DD-PBE0 on HSE06 geometries gives a Hf–vacancy defect pair (Hf(La)–V(O)) in hexagonal La2O3 (P-3m1) (charge 0, spin 1/2, on the O site with 4 La at a mean 2.39 Å, about Cs symmetry, nucleus: La with 6 O at 2.34 to 2.76 Å, 3.86 Å from the atom with the most spin) (remark: hardly checked against measurements for such a metal; this charge is never the stable one; the orbital term is left out, and may be large; the isotropic part lacks core polarization) a ¹³⁹La isotropic hyperfine coupling constant of 96.9 MHz and an axial component T of the ¹³⁹La A-tensor (A∥ = a_iso + 2T) of 13.7 MHz.